First-principles data

We ran r2SCAN+rVV10 on a 6-atom Au cluster on Mo(110), with half a layer of O in threefold hollows (2×1) (lowest heaped or upright form) and found that its min. d(Au–Au), intracluster is 2.65 Å, its nearest-neighbor distance to a surface Mo atom is 2.71 Å, its Q_Bader of the cluster is -1.29 e, its net Hirshfeld spin moment of the cluster is 0.0 Bohr magnetons and its binding energy of the cluster to the surface, relative to the free cluster in the same frozen geometry (positive if bound) is 10.57 eV. We ran r2SCAN+rVV10 on a supported Au_6 cluster on 1L PtSe2 (1T polytype) (lowest-energy non-flat-lying structure) and found that its min. d(Au–Au), intracluster is 2.64 Å, its nearest-neighbor distance to a surface Se atom is 2.53 Å, its Q_Bader of the cluster is -0.17 e, its net Hirshfeld spin moment of the cluster is 0.0 Bohr magnetons and its binding energy of the cluster to the surface, relative to the free cluster in the same frozen geometry (positive if bound) is 3.88 eV. When a supported Au_4 cluster on 1L SnS2 (1T polytype) (energetically best arrangement flat on the substrate) is calculated with r2SCAN+rVV10, the min. d(Au–Au), intracluster is 2.60 Å, the nearest-neighbor distance to a surface S atom is 2.44 Å, the Q_Bader of the cluster is 0.28 e, the net Hirshfeld spin moment of the cluster is 0.0 Bohr magnetons and the binding energy of the cluster to the surface, relative to the free cluster in the same frozen geometry (positive if bound) is 2.77 eV.